DFT results

| Formula | Symmetry | System | Functional | Remark | Result |
|---|---|---|---|---|---|
| Hf$_{0.5}$Zr$_{0.5}$O$_{2}$/SiO$_{2}$ on a (001)-oriented silicon substrate | - | Si atom (bonded to 4 O at 1.62 to 1.64 Å; 2.4 Å into the amorphous SiO2 from the Si/SiO2 interface at the channel's lower face) in a stack | PBEsol ΔSCF on HSE06 geometries | atoms' shifts narrowly missed their lab check; one small model of the interface; the frozen core made Si's shifts 12% too large in test molecules; includes this model's interface dipole | Si 2p CLS vs. mean BE inside the Si 3.57 eV; initial-state shift ΔE$_{B}$ of the Si 2p level relative to its mean in the interior of the silicon 1.61 eV; final-state part of the Si 2p CLS (vs. Si interior mean) 1.96 eV |
| Si(110)–SiO$_{2}$ interface model 2 | - | Si atom (bonded to 1 O at 1.64 Å and 3 Si at 2.31 to 2.33 Å; 2.0 Å into the Si from the interface) in a stack | PBEsol ΔSCF on HSE06 geometries | atoms' shifts narrowly missed their lab check; one small model of the interface; the frozen core made Si's shifts 12% too large in test molecules | Si 2p CLS vs. mean BE inside the Si 0.58 eV; initial-state shift ΔE$_{B}$ of the Si 2p level relative to its mean in the interior of the silicon 0.20 eV; final-state part of the Si 2p CLS (vs. Si interior mean) 0.38 eV |
| diamond cubic Si | Fd-3m | Sb on Si's site next to Zn on Si's site, charge -1, atom: Si with 1 Zn at 2.32 Å and 3 Si at 2.33 to 2.34 Å, 2.3 Å from the defect | r²SCAN ΔSCF | such values missed their lab check; one k-point can split like atoms by about 0.3 eV; the frozen core may make Si's shifts 10 to 20% too large | Si 2p binding energy shift with respect to the pristine bulk -1.00 eV; initial-state contribution to the Si 2p core-level shift relative to the perfect crystal -0.98 eV; final-state term of the Si 2p CLS (referenced to the defect-free bulk) -0.02 eV |
| zinc-blende SiGe | F-43m | Ga on Si's site, an ordered alloy, charge -1, atom: Si with 4 Ge at 2.39 to 2.41 Å, 3.9 Å from the defect | PBEsol ΔSCF on r²SCAN geometries | such values missed their lab check; one k-point can split like atoms by about 0.3 eV; the frozen core may make Si's shifts 10 to 20% too large | Si 2p binding energy shift with respect to the pristine bulk -0.28 eV |